First-principles data

- Al₄PtCo₂ (space group No. 166), R-3m order with 50% unlike pairs: r2SCAN meta-GGA heat of formation -0.7 eV/atom
- Nb2MoO8 (space group Cmm2), +3% biaxial strain in the (001) plane: HSE06 hybrid DFT theoretical energy gap 2.4 eV
- PtPd₂Ti₃Ge₂Si (space group No. 38): DFT (PBEsol) density of electronic states g(E) within roughly 0.2 eV on either side of the Fermi level 0.533 states/eV per atom
- Ag₂Zn₃Pd₄ (space group No. 71): PET-MAD-S 1.6 (machine-learned potential) Voigt–Reuss–Hill shear modulus 40.02 GPa, Hill-averaged Young's modulus 107.8 GPa, Poisson's ratio νH in the Hill approximation 0.347, aggregate compressional wave velocity VP 4.056 km/s, transverse wave speed cT in a polycrystalline solid 1.961 km/s, ΘD (elastic) 267.0 K
- Au₂Ca₂AsSb (space group No. 156): MACE-MPA-0 (machine-learned potential) elastic stiffness c44 25.58 GPa, Poisson's ratio νH in the Hill approximation 0.288, aggregate compressional wave velocity VP 3.286 km/s, transverse wave speed cT in a polycrystalline solid 1.792 km/s, ΘD (elastic) 205.8 K
- TaV3Co4Si4 (space group Pm): r2SCAN meta-GGA mean Ta-site bond distance (CN = 11) 2.681 Å
- Ta₂Te₃ (space group No. 12), -0.5% biaxial strain in the (001) plane: rev-vdW-DF2 density of electronic states g(E) within roughly 0.2 eV on either side of the Fermi level 0.476 states/eV per atom, E_strain 0.423 meV/atom, mean biaxial stress (tension positive) -0.465 GPa
- zinc-blende CdTe (space group F-43m): B3LYP theoretical energy gap 1.8 eV [experimental value: band gap 1.5 eV (sphalerite, at Γ)]
- Pt₂TeSe (space group No. 123): RPA@r2SCAN heat of formation 0.0 eV/atom
- Sc3InAlN5 (space group R3m), at 2 GPa: DFT (PBEsol) average electron effective mass 0.45 m₀
- InPd₄Au (space group No. 65): DFT (PBEsol) density of electronic states g(E) within roughly 0.2 eV on either side of the Fermi level 0.463 states/eV per atom, Voigt–Reuss–Hill shear modulus 51.12 GPa, Hill-averaged Young's modulus 139.9 GPa, Poisson's ratio νH in the Hill approximation 0.369, aggregate compressional wave velocity VP 4.345 km/s, transverse wave speed cT in a polycrystalline solid 1.982 km/s
- Co₃U (space group No. 166), +1.5% biaxial strain in the (0001) plane: PBEsol+SOC theoretical energy gap 0.0 eV